When trigonal HgZn<sub>2</sub>Te<sub>3</sub> (space group #156) ([1-100]–[11-20] shear strain: +3.6%) is calculated with PET-OMAD-S (machine-learned potential), the minimum optical phonon frequency ω<sub>min</sub> at the Γ point (imaginary modes negative) is 22.27 1/cm.
When Mo3Ni (space group Pm-3n) is calculated with MACE-MPA-0 (machine-learned potential), the E<sub>f</sub> is 0.02 eV/atom.
We ran PBEsol on rhombohedral NaGaO<sub>2</sub> (space group #166) (remark: doubtful) and found that its unit-cell edge length c is 18.70 Å.
We ran MS1 on cubic TiTaNbIr (space group #216) and found that its E<sub>f</sub> is -0.52 eV/atom.